180° domain wall on the (31-40) plane in wurtzite GaN, IDB* structure, kink-kink separation 3.5 cells, kink-mediated wall motion using the existing kinks, ε_biax = +4% (⊥ polar axis) | HSE06 on r2SCAN+rVV10 geometries (remark: not checked against measurements) | domain wall formation energy per unit area 271.6 mJ/m² | barrier to domain-wall propagation by one step, whole wall moving together 116.6 mJ/m²
180° domain wall on the (21-30) plane in wurtzite GaP, IDB* structure, kink-kink separation 2.5 cells, kink-mediated wall motion using the existing kinks, ε_biax = +3% (⊥ polar axis) | DFT (PBEsol) (remark: not checked against measurements; sensitive to the k-mesh) | domain wall formation energy per unit area 213.3 mJ/m²
the 180° domain wall on (11-20) in wurtzite Zn0.750Ca0.250O, the armchair inversion boundary, one random arrangement of 240 sites | PBEsol on r2SCAN+rVV10 geometries (remark: not checked against measurements) | domain wall formation energy per unit area 144 mJ/m² | average activation energy per unit wall area for moving a flat domain wall by one step 81 mJ/m²
the 180° domain wall on (110) in polar orthorhombic (Pca21) Hf0.5Zr0.5O2, with the tetragonal pattern kept and the polar layers shifted by half a cell, cations ordered in planes that alternate along c | r2SCAN+rVV10 (remark: not checked against measurements) | domain wall formation energy per unit area 395.7 mJ/m² | barrier for rigid one-step wall motion, O staying in its cation tetrahedron 27.7 mJ/m² | zero-barrier field for whole-wall motion (T = 0 K, oxygen remaining in its tetrahedral cation cage) 1.6 MV/cm | polarization change across the domain wall, O staying in its cation tetrahedron 107.8 μC/cm2 | excess thickness due to the domain wall 8 pm
the 180° domain wall on (21-30) in wurtzite ZnO, an IDB* with a kink every 2½ cells, whose step moves those kinks, at -3% biaxial strain across the polar axis | r2SCAN+rVV10 (remark: not checked against measurements) | domain wall formation energy per unit area 254.9 mJ/m² | barrier to domain-wall propagation by one step, whole wall moving together 133.5 mJ/m² | Ec for barrierless motion of the whole domain wall (0 K) 23 MV/cm | change in polarization across the domain wall 198.0 μC/cm2
180° domain wall on (100) in polar orthorhombic (Pca21) Hf0.75Zr0.25O2, with the tetragonal pattern kept and the polar layers in register, cations ordered with one Zr in each 12-atom cell | DFT (r2SCAN) (remark: not checked against measurements) | domain wall formation energy per unit area 235.6 mJ/m² | barrier for rigid one-step wall motion, O staying in its cation tetrahedron 105.4 mJ/m² | polarization change across the domain wall, O staying in its cation tetrahedron 104.1 μC/cm2
(100) boundary between ferroelectric domains with polarizations 180° apart in tetragonal PbTi0.833Hf0.167O3, a random 180-site arrangement, no configurational averaging | r2SCAN on r2SCAN+rVV10 geometries (remark: not checked against measurements) | domain wall formation energy per unit area 163 mJ/m² | average activation energy per unit wall area for moving a flat domain wall by one step 65 mJ/m²
180° domain wall on (010) in polar orthorhombic (Pca21) Hf0.375Zr0.625O2, tetragonal pattern in antiphase across the wall, in-register polar layers, local Pbca (space group 61) arrangement, 168-site random-alloy model, one configuration only | HSE06 on r2SCAN+rVV10 geometries (remark: not checked against measurements) | domain wall formation energy per unit area 0.0 mJ/m² | mean barrier for the wall to move one step, held flat (with oxygen staying in its cation tetrahedron) 514 mJ/m²
180° domain wall on (010) in polar orthorhombic (Pca21) Hf0.625Zr0.375O2, tetragonal component conserved, polar layers matched across the boundary, one sample of random alloy disorder on 216 sites | PBEsol on r2SCAN+rVV10 geometries (remark: not checked against measurements) | domain wall formation energy per unit area 361 mJ/m² | mean barrier for the wall to move one step, held flat (with oxygen staying in its cation tetrahedron) 45 mJ/m²
R3c LiNbO3 with a 180° domain wall on (11-20), Y domain wall, εxx = εyy = +3% with z along the polar axis | DFT (PBEsol) (remark: not checked against measurements) | domain wall formation energy per unit area 128.2 mJ/m² | change in polarization across the domain wall 151.5 μC/cm2
180° domain wall on (010) in polar orthorhombic (Pca21) HfO2, -1% biaxial strain across the polar axis, wall with polar layers in register and the tetragonal pattern reversed (locally Pbca) | r2SCAN+rVV10 (remark: not checked against measurements) | domain wall formation energy per unit area -58.6 mJ/m² | barrier for the whole wall to move one step with oxygen crossing the cation plane 225.6 mJ/m² | polarization change across the domain wall, with oxygen crossing the cation plane 134.8 μC/cm2 | excess thickness due to the domain wall -3 pm
the 180° domain wall on (11-20) in wurtzite BeO, the armchair inversion boundary | DFT (PBEsol) (remark: not checked against measurements) | domain wall formation energy per unit area 255.3 mJ/m² | barrier to domain-wall propagation by one step, whole wall moving together 281.6 mJ/m² | change in polarization across the domain wall 247.4 μC/cm2
(110) boundary between ferroelectric domains with polarizations 180° apart in tetragonal PbTiO3, held at its room-temperature lattice | DFT (r2SCAN) (remark: not checked against measurements) | domain wall formation energy per unit area 172.8 mJ/m² | barrier to domain-wall propagation by one step, whole wall moving together 74.4 mJ/m² | change in polarization across the domain wall 185.2 μC/cm2
180° domain wall on the (10-10) plane in wurtzite Al0.833Gd0.167N, IDB* boundary (zigzag), random-alloy model with 216 sites, one configuration only | r2SCAN on r2SCAN+rVV10 geometries (remark: not checked against measurements) | domain wall formation energy per unit area 184 mJ/m² | average activation energy per unit wall area for moving a flat domain wall by one step 507 mJ/m²
180° domain wall on the (21-30) plane in wurtzite AlN, IDB* structure, kink-kink separation 2.5 cells, kink-mediated wall motion using the existing kinks, ε_biax = -2% (⊥ polar axis) | r2SCAN+rVV10 (remark: not checked against measurements) | domain wall formation energy per unit area 321.7 mJ/m² | barrier to domain-wall propagation by one step, whole wall moving together 247.4 mJ/m² | Ec for barrierless motion of the whole domain wall (0 K) 31 MV/cm | change in polarization across the domain wall 289.3 μC/cm2
the 180° domain wall on (10-10) in wurtzite AlP, the zigzag inversion boundary IDB* | DFT (PBEsol) (remark: not checked against measurements) | domain wall formation energy per unit area 196.2 mJ/m² | barrier to domain-wall propagation by one step, whole wall moving together 415.8 mJ/m² | change in polarization across the domain wall 184.1 μC/cm2